DFT (PBE) gives MoTa2VO8 in Cm a magnetic moment per atom of 0.25 Bohr magnetons per atom.
r2SCAN+rVV10 gives tetragonal CoFe4 in I4/mmm a magnetic moment per atom of 2.45 Bohr magnetons per atom.